Task: estimate the PET-OMAD-S+D3(BJ) (machine-learned potential) result for Sc5AlN6 (scandium aluminum nitride) [C2/m] (+1.5% [100] uniaxial strain).
Answer: volume per atom 11 Å³ per atom

Q: What does HSE06@PBE give for a sheet of ordered H2Mg0.5Cd0.5O2 (biaxially strained in plane by +2%)?
A: The calculated electronic band gap is 4.2 eV.

Q: What does GGA-PBEsol give for δ′-LiAl3 (uniaxial ε_[111] = +1.5%, ε⊥ = 0) (remark: without LO-TO splitting)?
A: The highest optical phonon frequency at Γ is 370 1/cm.

Q: What does DFT-LDA give for AlB5N6 [Cm] (at a pressure of 4 GPa)?
A: The volume per atom is 6 Å³ per atom.

Task: estimate the GGA-PBE result for Sr5Rh10Ni4B10 (strontium rhodium nickel boride) [Fmmm].
Answer: magnetic moment 0.0 μB/atom

As measured, MgMn2O4 (phase not stated) has a saturation moment per atom of 0.029 μB (4.2 K, approximate).
Task: estimate the r²SCAN result for MgMn2O4 (magnesium manganese oxide) [I4_1/a] (remark: not the ground state).
Answer: magnetic moment 1.1 μB/atom

Experimentally, SiC (4H) has a band gap of 3.2 eV (approximate value).
Task: estimate the HSE06@PBE result for SiC [P-6m2].
Answer: calculated electronic band gap 1.4 eV

Task: estimate the PET-MAD-S 1.6 (machine-learned potential) result for Sn4SiGe3 [P3m1] (+1.5% biaxial strain in the (0001) plane).
Answer: strain-induced change in total energy 4.154 meV per atom and half-trace of the in-plane stress tensor (compression negative) 1.531 GPa

Task: estimate the PBE0@PBE result for Mg2CdPAs [P3m1].
Answer: calculated electronic band gap 1.7 eV

Task: estimate the rVV10 result for ordered MoSe0.5Te1.5 [P3m1] (uniaxial ε_[0001] = +2%, ε⊥ = 0).
Answer: strain-induced change in total energy 1.445 meV per atom and stress along the uniaxial loading direction (positive for tension) 0.870 GPa

Q: What does MACE-MPA-0 (machine-learned potential) give for Hg6S5Te [P3m1]?
A: The heat of formation is -0.1 eV/atom.

Q: What does GGA-PBE give for dhcp Al (biaxial ε∥ = +2%, (0001) plane) (remark: without LO-TO splitting)?
A: The highest optical phonon frequency at Γ is 317 1/cm.